Computed values

Compound, Space group, Case, Method, Remark, Result
KI (potassium iodide), -, "(001) slab, ~10 Å thick, outermost K replaced by Na", PBEsol, -, nearest-neighbor distance averaged over all atoms 3.280 Å; vertical height h between the lowest and highest atoms 6.812 Å; nearest-neighbor distance between a substituted site and the rest of the film 3.154 Å
ordered AlTe0.5Se0.5, -, freestanding sheet, r2SCAN, -, nearest-neighbor distance averaged over all atoms 2.520 Å; vertical height h between the lowest and highest atoms 5.234 Å; a 3.935 Å; b lattice parameter 20.36 Å; average distance from Al to its 4 nearest neighbors 2.568 Å
zincblende boron monophosphide, No. 216, "(110)-oriented surface, 6.4 Å thick film", PBEsol, -, nearest-neighbor distance averaged over all atoms 1.909 Å; distance between the top and bottom atomic planes of the slab 5.084 Å; shortest interatomic distance 1.888 Å
CaB6 (calcium boride), No. 221, "(110)-oriented surface, 14.7 Å thick film", r2SCAN, -, nearest-neighbor distance averaged over all atoms 1.857 Å; distance between the top and bottom atomic planes of the slab 13.41 Å; shortest interatomic distance 1.637 Å
ordered Sc0.5In0.5N, No. 166, "(10-10)-oriented surface, 4.7 Å thick film", PBEsol, -, nearest-neighbor distance averaged over all atoms 2.093 Å; distance between the top and bottom atomic planes of the slab 4.873 Å; shortest interatomic distance 1.980 Å
ordered Sn0.5Ge0.5S0.5Se0.5, No. 160, "(11-20)-oriented surface, 6.0 Å thick film", r2SCAN, -, nearest-neighbor distance averaged over all atoms 2.455 Å; distance between the top and bottom atomic planes of the slab 3.895 Å; shortest interatomic distance 2.327 Å
Nb2Cr2CN, No. 99, "(110)-oriented surface, 6.4 Å thick film", LDA, doubtful, nearest-neighbor distance averaged over all atoms 1.999 Å; distance between the top and bottom atomic planes of the slab 4.648 Å; shortest interatomic distance 1.920 Å
ordered Cd0.5Zn0.5Se0.25Te0.75, No. 160, "(11-20)-oriented surface, 11.1 Å thick film", PBE, -, nearest-neighbor distance averaged over all atoms 2.646 Å; distance between the top and bottom atomic planes of the slab 9.803 Å; shortest interatomic distance 2.608 Å
ordered AlAs0.5Sb0.5, No. 156, "(11-20)-oriented surface, 8.4 Å thick film", r2SCAN, -, nearest-neighbor distance averaged over all atoms 2.484 Å; distance between the top and bottom atomic planes of the slab 7.179 Å; shortest interatomic distance 2.405 Å
PbSiN2, No. 156, "freestanding sheet, layer count 3", PBE+D3(BJ), -, nearest-neighbor distance averaged over all atoms 1.889 Å; vertical height h between the lowest and highest atoms 17.89 Å; mean layer spacing 7.188 Å
ordered Sb2Se1.5Te1.5, No. 12, "freestanding sheet, layer count 1", rev-vdW-DF2, -, nearest-neighbor distance averaged over all atoms 2.905 Å; vertical height h between the lowest and highest atoms 7.306 Å; a 4.160 Å; b lattice parameter 7.198 Å
rocksalt tantalum(IV) carbide, No. 225, "(001)-oriented surface, 8.9 Å thick film", PBEsol, -, nearest-neighbor distance averaged over all atoms 2.126 Å; distance between the top and bottom atomic planes of the slab 6.772 Å; shortest interatomic distance 2.041 Å
In2AlAs3, No. 156, "(11-20)-oriented surface, 6.4 Å thick film", PBE, -, nearest-neighbor distance averaged over all atoms 2.563 Å; distance between the top and bottom atomic planes of the slab 4.916 Å; shortest interatomic distance 2.449 Å
calcium dicarbide-I, No. 139, "(110)-oriented surface, 16.2 Å thick film", r2SCAN, -, nearest-neighbor distance averaged over all atoms 1.695 Å; distance between the top and bottom atomic planes of the slab 13.76 Å; shortest interatomic distance 1.254 Å
beta-tungsten diphosphide, -, "(010)-oriented surface, 22.4 Å thick film", PBE, -, nearest-neighbor distance averaged over all atoms 2.288 Å; distance between the top and bottom atomic planes of the slab 21.44 Å; shortest interatomic distance 2.160 Å
In, Im-3m, "(110) surface, 15.8 Å film", PBEsol, -, nearest-neighbor distance averaged over all atoms 3.193 Å; distance between the top and bottom atomic planes of the slab 13.08 Å; shortest interatomic distance 3.179 Å